Computed values

At the RPBE//rev-vdW-DF2 level, CH3CH(CH3)OH* → CH3CH(CH2)OH* + H* on EtCp-precovered Ru(0001) (1.9 EtCp/nm²) (1.59 nm² cell) (remark: the reactant is unbound in this method, so this means little) shows an energy barrier for the surface reaction from the adsorbed initial state of 1.64 eV.